Computed values

N12-SX gives hafnium disulphide (Fd-3m, No. 227) a computed band gap of 1.44 eV. Experiment gives HfS2 (P-3m1) a band gap of 1.9 eV.
DFT (PBEsol) predicts that Mg<sub>2</sub>Y<sub>2</sub>Cu<sub>2</sub>AsP<sub>3</sub> (Cm, No. 8) has a volume of 18.8 Å³ per atom.